Simulation summary

When interstitial H in amorphous In-Ge oxide (In:Ge = 5:1) is calculated with DD-PBE0 (remark: a learned potential made the glass; not checked against measurements; only 5 of 18 sites gave a value; in r2SCAN it would probably ionise first at some sites), the standard deviation over sites of the lowest single-hop barrier (charge -1, from H on metal to a hydroxyl) is 0.28 eV.

We ran hybrid DFT (HSE06) on H_i in a-Ga-Zn-O (Ga:Zn = 1:1) (remark: a learned potential made the glass; not checked against measurements; in r2SCAN it would probably ionise first at some sites; a larger cell would probably lower r2SCAN's barrier at some sites) and found that its standard deviation over sites of the lowest single-hop barrier (charge -1, from H on metal to a hydroxyl) is 0.35 eV.

We ran DD-PBE0 on O_i in a-In-Zn-O (In:Zn = 1:2) (remark: a learned potential made the glass; not checked against measurements; it may sooner change its charge at most sites; a lower hop is often missed) and found that its standard deviation over sites of the lowest single-hop barrier (charge 0, the O-O bond passes to another pair of O) is 0.22 eV.

When F_i in a-In-Ga-O (In:Ga = 3:1) is calculated with HSE06 (relaxed in HSE06) (remark: a learned potential made the glass; not checked against measurements; a lower hop is often missed; one hop doesn't show how mobile it is), the standard deviation over sites of the lowest single-hop barrier (charge -1, F moves to another place) is 0.44 eV.

When interstitial H in amorphous In-Si oxide (In:Si = 5:1) is calculated with DFT (r2SCAN) (remark: a learned potential made the glass; not checked against measurements; in r2SCAN it would probably ionise first at some sites), the standard deviation over sites of the lowest single-hop barrier (charge -1, H moves among the metals) is 0.24 eV.

We ran DFT (r2SCAN) on one H sitting in an O vacancy of amorphous Sn-Zn oxide having Sn:Zn = 1:1 (remark: a learned potential made the glass; not checked against measurements; in r2SCAN it would probably ionise first at some sites) and found that its standard deviation over sites of the lowest single-hop barrier (charge +1, from H on metal to a hydroxyl) is 0.37 eV.

We ran hybrid DFT (HSE06) on oxygen vacancy in amorphous aluminum–tin–zinc oxide (Al:Sn:Zn atomic ratio 1:2:4) (remark: a learned potential made the glass; not checked against measurements; in r2SCAN it would probably ionise first at most sites; a larger cell would probably lower r2SCAN's barrier at some sites) and found that its standard deviation over sites of the lowest single-hop barrier (charge 0, the vacancy moves) is 0.49 eV.

We ran DFT (r2SCAN) on the F_O defect in a-In-Ga-Zn-O with a cation ratio of In:Ga:Zn = 3:1:1 (remark: a learned potential made the glass; not checked against measurements; a lower hop is often missed; one hop doesn't show how mobile it is) and found that its standard deviation over sites of the lowest single-hop barrier (charge +1, F moves to another place) is 0.67 eV.

When Cl on O's site in amorphous In-Ga-Zn oxide (In:Ga:Zn = 1:3:6) is calculated with HSE06 (relaxed in HSE06) (remark: a learned potential made the glass; not checked against measurements; a lower hop is often missed; one hop doesn't show how mobile it is; the sites that gave a value needn't be typical), the standard deviation over sites of the lowest single-hop barrier (charge +1, Cl moves to another place) is 0.90 eV.

When amorphous indium tin zinc oxide (In:Sn:Zn = 1:1:1 in atomic ratio) with interstitial hydrogen is calculated with DD-PBE0 (remark: a learned potential made the glass; not checked against measurements; only 5 of 18 sites gave a value; a larger cell would probably lower r2SCAN's barrier at some sites), the standard deviation over sites of the lowest single-hop barrier (charge -1, from H on metal to a hydroxyl) is 0.28 eV.

We ran DD-PBE0 on amorphous indium aluminum zinc oxide (In:Al:Zn = 3:1:2 in atomic ratio) with interstitial hydrogen (remark: a learned potential made the glass; not checked against measurements; in r2SCAN it would probably ionise first at some sites) and found that its standard deviation over sites of the lowest single-hop barrier (charge -1, H moves among the metals) is 0.40 eV.

We ran DD-PBE0 on one H sitting in an O vacancy of amorphous In-La oxide having In:La = 5:1 (remark: a learned potential made the glass; not checked against measurements; in r2SCAN it would probably ionise first at some sites) and found that its standard deviation over sites of the lowest single-hop barrier (charge +1, from H on metal to a hydroxyl) is 0.33 eV and its standard deviation over sites of the lowest single-hop barrier (charge +1, H moves among the metals) is 0.43 eV.

When amorphous indium gallium zinc oxide (In:Ga:Zn = 2:1:1 in atomic ratio) with interstitial fluorine is calculated with HISS (remark: a learned potential made the glass; not checked against measurements; a lower hop is often missed; one hop doesn't show how mobile it is), the standard deviation over sites of the lowest single-hop barrier (charge -1, F moves to another place) is 0.41 eV.

We ran hybrid DFT (HSE06) on F_i in a-Ga-Zn-O (Ga:Zn = 2:1) (remark: a learned potential made the glass; not checked against measurements; a lower hop is often missed; one hop doesn't show how mobile it is) and found that its standard deviation over sites of the lowest single-hop barrier (charge -1, F moves to another place) is 0.35 eV.

When chlorine substituting for oxygen in amorphous indium gallium oxide with In:Ga = 2:1 is calculated with HSE06 (relaxed in HSE06) (remark: a learned potential made the glass; not checked against measurements; a lower hop is often missed; one hop doesn't show how mobile it is), the standard deviation over sites of the lowest single-hop barrier (charge +1, Cl moves to another place) is 0.60 eV.